DFT results

With r2SCAN (on a learned potential's structures, which DFT didn't relax again where its forces were small, with any size correction from that potential's own relaxations), we obtain for barium germanate (BaGeO$_3$) (space group P2$_1$2$_1$2$_1$) a migration energy E$_m$ of Cu_i along the easiest route of 0.34 eV.
Calculations on CaFeO$_2$ (space group P$\bar{4}$2$_1$m) with r2SCAN (on a learned potential's structures, which DFT didn't relax again where its forces were small, with any size correction from that potential's own relaxations) yield a migration energy E$_m$ of Cu_i along the easiest route of 0.579 eV.
Calculations on Ho$_5$Rh$_2$O$_{12}$ (space group C2/m) with r2SCAN (on a learned potential's structures, which DFT didn't relax again where its forces were small, with any size correction from that potential's own relaxations) yield a migration energy E$_m$ of Cu_i along the easiest route of 2.811 eV.
With PBEsol (on a learned potential's structures, which DFT didn't relax again where its forces were small, with any size correction from that potential's own relaxations), we obtain for Ba$_2$ZnO$_3$ (space group C2/c) (ion: Cu, by: interstitial, directions: 1) a migration energy E$_m$ of Cu_i along the easiest route of 0.9 eV.
With r2SCAN (on a learned potential's structures, which DFT didn't relax again where its forces were small, with any size correction from that potential's own relaxations), we obtain for Ca2ZnN2 (space group I4/mmm) (remark: here with no correction for the supercell's size) a migration energy E$_m$ of Cu_i along the easiest route of 1.221 eV.
With r2SCAN+U (on a learned potential's structures, which DFT didn't relax again where its forces were small, with any size correction from that potential's own relaxations), we obtain for ZnFeGe2O6 (space group C2/c) a migration energy E$_m$ of Cu_i along the easiest route of 1.095 eV.
Calculations on AlGeO3 (space group P-31m) with r2SCAN (on a learned potential's structures, which DFT didn't relax again where its forces were small, with any size correction from that potential's own relaxations) yield a migration energy E$_m$ of Cu_i along the easiest route of 0.218 eV.
With r2SCAN+U (on a learned potential's structures, which DFT didn't relax again where its forces were small, with any size correction from that potential's own relaxations), we obtain for Mn$_2$VO$_5$ (space group C2/c) (remark: here with no correction for the supercell's size) a migration energy E$_m$ of Cu_i along the easiest route of 0.82 eV.
With r2SCAN (on a learned potential's structures, which DFT didn't relax again where its forces were small, with any size correction from that potential's own relaxations), we obtain for PrVO4 (space group I41/amd) a migration energy E$_m$ of Cu_i along the easiest route of 0.099 eV.
With r2SCAN (on a learned potential's structures, which DFT didn't relax again where its forces were small, with any size correction from that potential's own relaxations), we obtain for Ruddlesden-Popper Ca$_3$Ti$_2$O$_7$ a migration energy E$_m$ of Cu_i along the easiest route of 0.286 eV.
With r2SCAN (on a learned potential's structures, which DFT didn't relax again where its forces were small, with any size correction from that potential's own relaxations), we obtain for HZO (HfZrO$_4$) (space group P2$_1$/c) a migration energy E$_m$ of Cu_i along the easiest route of 0.227 eV.
With r2SCAN (on a learned potential's structures, which DFT didn't relax again where its forces were small, with any size correction from that potential's own relaxations), we obtain for BaW$_2$O$_6$ (space group C2/m) (ion: Cu, by: interstitial, directions: 1) (remark: here with no correction for the supercell's size) a migration energy E$_m$ of Cu_i along the easiest route of 0.372 eV.